At the optB88-vdW//rev-vdW-DF2 level, surface-bound AlI on aluminum-terminated Al3Ta(110) (remark: the same calculation in rev-vdW-DF2 missed its lab check on binding energies; the surface itself rearranges; some starts fell apart, so it may be short-lived) shows a harmonic free energy of adsorption at 10 Pa and 200 °C of -0.38 eV, a harmonic free energy of adsorption at 10 Pa and 300 °C of -0.13 eV and a harmonic free energy of adsorption at 10 Pa and 400 °C of 0.12 eV.

At the rev-vdW-DF2 level, Si2H6 adsorbed on the Ni/Si termination of NiSi(111) (remark: this method missed its lab check on binding energies; some starts fell apart, so it may be short-lived) shows a harmonic free energy of adsorption at 10 Pa and 200 °C of 0.76 eV, a harmonic free energy of adsorption at 10 Pa and 300 °C of 1.02 eV and a harmonic free energy of adsorption at 10 Pa and 400 °C of 1.27 eV.

At the optB88-vdW//rev-vdW-DF2 level, BH2OH adsorbed on W(110) (remark: the same calculation in rev-vdW-DF2 missed its lab check on binding energies) shows a harmonic free energy of adsorption at 10 Pa and 200 °C of -0.88 eV, a harmonic free energy of adsorption at 10 Pa and 300 °C of -0.61 eV and a harmonic free energy of adsorption at 10 Pa and 400 °C of -0.34 eV.

According to optB88-vdW//rev-vdW-DF2, Mo(321) with adsorbed (CH3)3CNH2 (remark: the same calculation in rev-vdW-DF2 missed its lab check on binding energies) has a harmonic free energy of adsorption at 10 Pa and 200 °C of -0.26 eV, a harmonic free energy of adsorption at 10 Pa and 300 °C of 0.01 eV and a harmonic free energy of adsorption at 10 Pa and 400 °C of 0.27 eV.

According to optB88-vdW//rev-vdW-DF2, Hacac adsorbed on Rh(111) (Hacac: acetylacetone (enol)) (remark: the same calculation in rev-vdW-DF2 missed its lab check on binding energies) has a harmonic free energy of adsorption at 10 Pa and 200 °C of -0.07 eV, a harmonic free energy of adsorption at 10 Pa and 300 °C of 0.25 eV and a harmonic free energy of adsorption at 10 Pa and 400 °C of 0.55 eV.

According to rev-vdW-DF2, CH3CH2CH2CH3 adsorbed on the Si-terminated (10-11) surface of hexagonal MoSi2 (remark: this method missed its lab check on binding energies) has a harmonic free energy of adsorption at 10 Pa and 200 °C of 0.69 eV, a harmonic free energy of adsorption at 10 Pa and 300 °C of 0.91 eV and a harmonic free energy of adsorption at 10 Pa and 400 °C of 1.12 eV.

At the optB88-vdW//rev-vdW-DF2 level, CH3N(CH3)CH2C(CH3)O adsorbed on the Al/Ni termination of NiAl(110) (remark: the same calculation in rev-vdW-DF2 missed its lab check on binding energies) shows a harmonic free energy of adsorption at 10 Pa and 200 °C of -0.08 eV, a harmonic free energy of adsorption at 10 Pa and 300 °C of 0.25 eV and a harmonic free energy of adsorption at 10 Pa and 400 °C of 0.57 eV.

According to optB88-vdW//rev-vdW-DF2, surface-bound CO on silicon-terminated Mo5Si3(110) (remark: the same calculation in rev-vdW-DF2 missed its lab check on binding energies) has a harmonic free energy of adsorption at 10 Pa and 200 °C of -0.46 eV, a harmonic free energy of adsorption at 10 Pa and 300 °C of -0.23 eV and a harmonic free energy of adsorption at 10 Pa and 400 °C of 0.00 eV.